| formula | symmetry | case | method | remark | result |
|---|---|---|---|---|---|
| Y4Ru3Ni (100) | I4/mmm | 9.5 Å slab | GGA-PBEsol | - | calculated electronic band gap 0.00 eV |
| Ba2VS4 | P21/m | neutral barium vacancy (11-fold site), relative to the pure elements, supercell of 28 atoms | GGA-PBEsol | - | energy of formation 3.85 eV |
| CaHfIr | P4/nmm | (100) surface, 4.5 Å film | TM | doubtful | electronic density of states near the Fermi level (within about 0.2 eV) 0.812 states/eV per atom |
| Mg2MnPd3 (10-10) | P-3m1 | 7.6 Å slab | HSE | not the ground state | vacuum work function 3.83 eV |
| VMo (110) | P4/nmm | 10.8 Å slab | MS-B86bl | - | electronic density of states near the Fermi level (within about 0.2 eV) 0.901 states/eV per atom |
| V3CoNi2 | P4/mmm | (110) surface, 7.1 Å film | OFR2 | - | electronic density of states near the Fermi level (within about 0.2 eV) 1.378 states/eV per atom |
| Sr2ScNbO6 | C2/m | neutral Sr vacancy, 30-atom cell | GGA-PBEsol | - | calculated largest gap near E_F 3.110 eV; calculated HOMO-LUMO gap 0.000 eV |
| Sc3SiSe | P21/m | - | LDA | - | electronic density of states near the Fermi level (within about 0.2 eV) 1.083 states/eV per atom |